DFT results

Crystal  Space group  Theory  Result  experimental value
ZrLuSb  I4/mmm  r2SCAN  volumetric mass density 8.81 g/cm3; decomposition energy ΔEd (compound minus competing phases) 12 meV per atom; cohesion energy 5.03 eV/atom; electronic DOS g(EF) 0.89 per eV per atom  -
ZnAg2SiTe4  I-4  r2SCAN  volumetric mass density 5.70 g/cm3; decomposition energy ΔEd (compound minus competing phases) -7 meV per atom; cohesion energy 2.85 eV/atom  -
MgNi4O9  P2/c  r2SCAN+U  volumetric mass density 3.78 g/cm3; decomposition energy ΔEd (compound minus competing phases) 225 meV per atom  -
AgBC4N4  P-43m  r2SCAN  volumetric mass density 1.95 g/cm3; decomposition energy ΔEd (compound minus competing phases) 585 meV per atom; cohesion energy 5.56 eV/atom  density = 1.964 g/cm³ (cubic, X-ray density)
BeCdTe2  I-42d  r2SCAN+rVV10  volumetric mass density 5.63 g/cm3; decomposition energy ΔEd (compound minus competing phases) 18 meV per atom; cohesion energy 3.03 eV/atom  -
InCuSiSe4  I-4  r2SCAN  volumetric mass density 4.91 g/cm3; decomposition energy ΔEd (compound minus competing phases) 4 meV per atom; cohesion energy 3.55 eV/atom  -
ordered Mg0.5Cd0.5Se  P-4m2  r2SCAN+rVV10  volumetric mass density 4.51 g/cm3; decomposition energy ΔEd (compound minus competing phases) 12 meV per atom; cohesion energy 3.22 eV/atom  -
Rh6Sn3B2Bi2  P-62m  r2SCAN  volumetric mass density 10.34 g/cm3; decomposition energy ΔEd (compound minus competing phases) 308 meV per atom; cohesion energy 4.65 eV/atom; electronic DOS g(EF) 0.42 per eV per atom  -
Al2Mn3Ge3O12 garnet  -  r2SCAN+U  volumetric mass density 4.96 g/cm3; decomposition energy ΔEd (compound minus competing phases) -13 meV per atom  density = 4.96 g/cm³ (garnet, X-ray density)
Bi2Mg2Sr  P-3m1  r2SCAN  volumetric mass density 5.73 g/cm3; decomposition energy ΔEd (compound minus competing phases) -107 meV per atom; cohesion energy 2.72 eV/atom  -
SrNi2Ge  P63/mmc  r2SCAN+rVV10  volumetric mass density 6.14 g/cm3; decomposition energy ΔEd (compound minus competing phases) 5 meV per atom; cohesion energy 4.36 eV/atom; electronic DOS g(EF) 0.55 per eV per atom  -
Cu2BaO4  Cmmm  r2SCAN+U  volumetric mass density 4.98 g/cm3; decomposition energy ΔEd (compound minus competing phases) -24 meV per atom  -
NaCl-type InTe  -  PBEsol  volumetric mass density 6.89 g/cm3; decomposition energy ΔEd (compound minus competing phases) -25 meV per atom; electronic DOS g(EF) 0.44 per eV per atom  InTe (tetragonal, I4/mcm): density = 6.29 g/cm³
HgAl2S4  I-4  r2SCAN+rVV10  volumetric mass density 4.07 g/cm3; decomposition energy ΔEd (compound minus competing phases) -17 meV per atom; cohesion energy 3.92 eV/atom  density = 4.11 g/cm³ (tetragonal, chalcopyrite type, X-ray density)
IrFeO4  I41md  r2SCAN  volumetric mass density 8.38 g/cm3; decomposition energy ΔEd (compound minus competing phases) 13 meV per atom; cohesion energy 5.04 eV/atom  -
Pt3Y2Ge5  Cmc21  r2SCAN  volumetric mass density 10.22 g/cm3; decomposition energy ΔEd (compound minus competing phases) 42 meV per atom; cohesion energy 5.28 eV/atom; electronic DOS g(EF) 0.27 per eV per atom  -
BiHoO3  R3c  r2SCAN  volumetric mass density 8.95 g/cm3; decomposition energy ΔEd (compound minus competing phases) 60 meV per atom  -
Cs2Se5  P212121  r2SCAN+rVV10  volumetric mass density 4.52 g/cm3; decomposition energy ΔEd (compound minus competing phases) -9 meV per atom; cohesion energy 2.90 eV/atom  -
Ru2MgO6  P42/mnm  r2SCAN  volumetric mass density 5.60 g/cm3; decomposition energy ΔEd (compound minus competing phases) -67 meV per atom; cohesion energy 5.01 eV/atom  -
K2GeSe3  P-1  r2SCAN  volumetric mass density 3.36 g/cm3; decomposition energy ΔEd (compound minus competing phases) -14 meV per atom; cohesion energy 3.21 eV/atom  density = 3.48 g/cm³ (triclinic, directly measured density)
gurimite (V2Ba3O8)  -  r2SCAN  volumetric mass density 5.16 g/cm3; decomposition energy ΔEd (compound minus competing phases) -141 meV per atom; cohesion energy 6.07 eV/atom  density = 5.14 g/cm³ (hexagonal, 298 K)
ZnNi6Y12  Im-3  r2SCAN  volumetric mass density 5.44 g/cm3; decomposition energy ΔEd (compound minus competing phases) 16 meV per atom; cohesion energy 4.42 eV/atom; electronic DOS g(EF) 1.02 per eV per atom  -
In2SrAs2  P63/mmc  r2SCAN+rVV10  volumetric mass density 5.52 g/cm3; decomposition energy ΔEd (compound minus competing phases) -61 meV per atom; cohesion energy 3.47 eV/atom  -
Mn2BaO4  P21/m  r2SCAN+U  volumetric mass density 5.29 g/cm3; decomposition energy ΔEd (compound minus competing phases) 11 meV per atom  -